compound & symmetry & case & functional & remark & result \\
\hline
InAlP$_{2}$ & P$\bar{4}$m2 & temperature: 300, mass of: In, mass: 27.0 & Boltzmann equation in r2SCAN+rVV10, with In's mass set to 27 & - & average lattice thermal conductivity at 300 K (BTE, r2SCAN) with the atomic mass of one element changed 65.85 W/m-K; lattice thermal conductivity along the most conductive direction at 300 K (BTE, r2SCAN, atomic mass of one element changed) 68.42 W/m-K; r2SCAN BTE phonon thermal conductivity κ$_{ph}$ in the direction of poorest heat conduction at 300 K, with one element assigned a different mass 60.70 W/m-K; κ$_{lat}$ anisotropy ratio (max/min) at 300 K from the r2SCAN phonon BTE with mass substitution on a single element 1.13; r2SCAN BTE isotope-pure κ$_{ph}$ at T = 300 K, averaged over directions, with one element assigned a different mass 65.90 W/m-K; average phonon linewidth-to-frequency ratio at 300 K from the r2SCAN Boltzmann transport equation with the mass of one element modified 0.40 % \\
PdF$_{2}$ & Pa$\bar{3}$ & temperature: 300, mass of: Pd, mass: 54.9 & Boltzmann equation in r2SCAN, with Pd's mass set to 54.9 & without scattering by spins & average lattice thermal conductivity at 300 K (BTE, r2SCAN) with the atomic mass of one element changed 10.61 W/m-K; lattice thermal conductivity along the most conductive direction at 300 K (BTE, r2SCAN, atomic mass of one element changed) 10.61 W/m-K; r2SCAN BTE phonon thermal conductivity κ$_{ph}$ in the direction of poorest heat conduction at 300 K, with one element assigned a different mass 10.61 W/m-K; κ$_{lat}$ anisotropy ratio (max/min) at 300 K from the r2SCAN phonon BTE with mass substitution on a single element 1.00; r2SCAN BTE isotope-pure κ$_{ph}$ at T = 300 K, averaged over directions, with one element assigned a different mass 10.71 W/m-K; κ$_{L}$ along a at 300 K (BTE, r2SCAN, one element's mass modified) 10.61 W/m-K \\
MgHgTe$_{2}$ & I$\bar{4}$2d & temperature: 300, mass of: Hg, mass: 107.9 & Boltzmann equation in r2SCAN+rVV10, with Hg's mass set to 107.9 & - & average lattice thermal conductivity at 300 K (BTE, r2SCAN) with the atomic mass of one element changed 0.99 W/m-K; lattice thermal conductivity along the most conductive direction at 300 K (BTE, r2SCAN, atomic mass of one element changed) 1.00 W/m-K; r2SCAN BTE phonon thermal conductivity κ$_{ph}$ in the direction of poorest heat conduction at 300 K, with one element assigned a different mass 0.97 W/m-K; κ$_{lat}$ anisotropy ratio (max/min) at 300 K from the r2SCAN phonon BTE with mass substitution on a single element 1.03; r2SCAN BTE isotope-pure κ$_{ph}$ at T = 300 K, averaged over directions, with one element assigned a different mass 1.00 W/m-K; average phonon linewidth-to-frequency ratio at 300 K from the r2SCAN Boltzmann transport equation with the mass of one element modified 3.90 % \\
ThCoBi & F-43m & temperature: 300, mass of: Bi, mass: 121.8 & Boltzmann equation in r2SCAN, with Bi's mass set to 121.8 & - & average lattice thermal conductivity at 300 K (BTE, r2SCAN) with the atomic mass of one element changed 9.37 W/m-K; lattice thermal conductivity along the most conductive direction at 300 K (BTE, r2SCAN, atomic mass of one element changed) 9.37 W/m-K; r2SCAN BTE phonon thermal conductivity κ$_{ph}$ in the direction of poorest heat conduction at 300 K, with one element assigned a different mass 9.37 W/m-K; κ$_{lat}$ anisotropy ratio (max/min) at 300 K from the r2SCAN phonon BTE with mass substitution on a single element 1.00; r2SCAN BTE isotope-pure κ$_{ph}$ at T = 300 K, averaged over directions, with one element assigned a different mass 9.37 W/m-K; average phonon linewidth-to-frequency ratio at 300 K from the r2SCAN Boltzmann transport equation with the mass of one element modified 1.20 % \\
Cu$_{2}$CoAlO$_{4}$ & P$\bar{3}$m1 & temperature: 300, mass of: Co, mass: 27.0 & Boltzmann equation in r2SCAN, with Co's mass set to 27 & - & average lattice thermal conductivity at 300 K (BTE, r2SCAN) with the atomic mass of one element changed 76.72 W/m-K; lattice thermal conductivity along the most conductive direction at 300 K (BTE, r2SCAN, atomic mass of one element changed) 85.15 W/m-K; r2SCAN BTE phonon thermal conductivity κ$_{ph}$ in the direction of poorest heat conduction at 300 K, with one element assigned a different mass 72.51 W/m-K; κ$_{lat}$ anisotropy ratio (max/min) at 300 K from the r2SCAN phonon BTE with mass substitution on a single element 1.17; r2SCAN BTE isotope-pure κ$_{ph}$ at T = 300 K, averaged over directions, with one element assigned a different mass 78.20 W/m-K; average phonon linewidth-to-frequency ratio at 300 K from the r2SCAN Boltzmann transport equation with the mass of one element modified 1.34 % \\
SnGeO4 & Cmmm & temperature: 300, grain: 20, mass of: Ge, mass: 118.7 & Boltzmann equation in r2SCAN, with Ge's mass set to 118.7 & - & average lattice thermal conductivity at 300 K (BTE, r2SCAN) with the atomic mass of one element changed 31.28 W/m-K; lattice thermal conductivity along the most conductive direction at 300 K (BTE, r2SCAN, atomic mass of one element changed) 35.72 W/m-K; r2SCAN BTE phonon thermal conductivity κ$_{ph}$ in the direction of poorest heat conduction at 300 K, with one element assigned a different mass 26.85 W/m-K; κ$_{lat}$ anisotropy ratio (max/min) at 300 K from the r2SCAN phonon BTE with mass substitution on a single element 1.33; r2SCAN BTE isotope-pure κ$_{ph}$ at T = 300 K, averaged over directions, with one element assigned a different mass 32.67 W/m-K; average phonon linewidth-to-frequency ratio at 300 K from the r2SCAN Boltzmann transport equation with the mass of one element modified 1.13 % \\
Ca2BiTaO6 & P21 & temperature: 300, mass of: Bi, mass: 138.9 & Boltzmann equation in r2SCAN, with Bi's mass set to 138.9 & - & average lattice thermal conductivity at 300 K (BTE, r2SCAN) with the atomic mass of one element changed 2.21 W/m-K; lattice thermal conductivity along the most conductive direction at 300 K (BTE, r2SCAN, atomic mass of one element changed) 2.38 W/m-K; r2SCAN BTE phonon thermal conductivity κ$_{ph}$ in the direction of poorest heat conduction at 300 K, with one element assigned a different mass 2.12 W/m-K; κ$_{lat}$ anisotropy ratio (max/min) at 300 K from the r2SCAN phonon BTE with mass substitution on a single element 1.12; r2SCAN BTE isotope-pure κ$_{ph}$ at T = 300 K, averaged over directions, with one element assigned a different mass 2.21 W/m-K; average phonon linewidth-to-frequency ratio at 300 K from the r2SCAN Boltzmann transport equation with the mass of one element modified 3.87 % \\
CdIn2GeN4 & I-42m & temperature: 300, grain: 20, mass of: Ge, mass: 114.8 & Boltzmann equation in r2SCAN+rVV10, with Ge's mass set to 114.8 & - & average lattice thermal conductivity at 300 K (BTE, r2SCAN) with the atomic mass of one element changed 39.62 W/m-K; lattice thermal conductivity along the most conductive direction at 300 K (BTE, r2SCAN, atomic mass of one element changed) 40.36 W/m-K; r2SCAN BTE phonon thermal conductivity κ$_{ph}$ in the direction of poorest heat conduction at 300 K, with one element assigned a different mass 38.14 W/m-K; κ$_{lat}$ anisotropy ratio (max/min) at 300 K from the r2SCAN phonon BTE with mass substitution on a single element 1.06; r2SCAN BTE isotope-pure κ$_{ph}$ at T = 300 K, averaged over directions, with one element assigned a different mass 41.83 W/m-K; average phonon linewidth-to-frequency ratio at 300 K from the r2SCAN Boltzmann transport equation with the mass of one element modified 0.40 % \\
B3 MgSe & - & temperature: 300, mass of: Se, mass: 32.1 & Boltzmann equation in r2SCAN, with Se's mass set to 32.1 & - & average lattice thermal conductivity at 300 K (BTE, r2SCAN) with the atomic mass of one element changed 30.96 W/m-K; lattice thermal conductivity along the most conductive direction at 300 K (BTE, r2SCAN, atomic mass of one element changed) 30.96 W/m-K; r2SCAN BTE phonon thermal conductivity κ$_{ph}$ in the direction of poorest heat conduction at 300 K, with one element assigned a different mass 30.96 W/m-K; κ$_{lat}$ anisotropy ratio (max/min) at 300 K from the r2SCAN phonon BTE with mass substitution on a single element 1.00; r2SCAN BTE isotope-pure κ$_{ph}$ at T = 300 K, averaged over directions, with one element assigned a different mass 32.96 W/m-K; average phonon linewidth-to-frequency ratio at 300 K from the r2SCAN Boltzmann transport equation with the mass of one element modified 0.78 % \\
CaHfO$_{3}$ & R$\bar{3}$ & temperature: 300, mass of: Ca, mass: 112.0 & Boltzmann equation in r2SCAN, with Ca's mass set to 112 & - & average lattice thermal conductivity at 300 K (BTE, r2SCAN) with the atomic mass of one element changed 9.79 W/m-K; lattice thermal conductivity along the most conductive direction at 300 K (BTE, r2SCAN, atomic mass of one element changed) 10.60 W/m-K; r2SCAN BTE phonon thermal conductivity κ$_{ph}$ in the direction of poorest heat conduction at 300 K, with one element assigned a different mass 8.17 W/m-K; κ$_{lat}$ anisotropy ratio (max/min) at 300 K from the r2SCAN phonon BTE with mass substitution on a single element 1.30; r2SCAN BTE isotope-pure κ$_{ph}$ at T = 300 K, averaged over directions, with one element assigned a different mass 9.89 W/m-K; average phonon linewidth-to-frequency ratio at 300 K from the r2SCAN Boltzmann transport equation with the mass of one element modified 1.87 % \\
Mg$_{5}$SnO$_{4}$(BO$_{3}$)$_{2}$ & P2/m & temperature: 300, mass of: Sn, mass: 219.0 & Boltzmann equation in r2SCAN, with Sn's mass set to 219 & - & average lattice thermal conductivity at 300 K (BTE, r2SCAN) with the atomic mass of one element changed 12.21 W/m-K; lattice thermal conductivity along the most conductive direction at 300 K (BTE, r2SCAN, atomic mass of one element changed) 20.66 W/m-K; r2SCAN BTE phonon thermal conductivity κ$_{ph}$ in the direction of poorest heat conduction at 300 K, with one element assigned a different mass 4.42 W/m-K; κ$_{lat}$ anisotropy ratio (max/min) at 300 K from the r2SCAN phonon BTE with mass substitution on a single element 4.67; r2SCAN BTE isotope-pure κ$_{ph}$ at T = 300 K, averaged over directions, with one element assigned a different mass 12.71 W/m-K; average phonon linewidth-to-frequency ratio at 300 K from the r2SCAN Boltzmann transport equation with the mass of one element modified 1.40 % \\
delafossite CuScO$_{2}$ & R$\bar{3}$m & temperature: 300, mass of: Cu, mass: 10.0 & Boltzmann equation in r2SCAN, with Cu's mass set to 10 & - & average lattice thermal conductivity at 300 K (BTE, r2SCAN) with the atomic mass of one element changed 28.66 W/m-K; lattice thermal conductivity along the most conductive direction at 300 K (BTE, r2SCAN, atomic mass of one element changed) 33.86 W/m-K; r2SCAN BTE phonon thermal conductivity κ$_{ph}$ in the direction of poorest heat conduction at 300 K, with one element assigned a different mass 26.07 W/m-K; κ$_{lat}$ anisotropy ratio (max/min) at 300 K from the r2SCAN phonon BTE with mass substitution on a single element 1.30; r2SCAN BTE isotope-pure κ$_{ph}$ at T = 300 K, averaged over directions, with one element assigned a different mass 28.73 W/m-K; average phonon linewidth-to-frequency ratio at 300 K from the r2SCAN Boltzmann transport equation with the mass of one element modified 1.35 % \\